MACE-MPA-0+D3(BJ) (machine-learned potential) gives HfZrGe2O8 (I-4) a V/N of 10.5 Å³ per atom.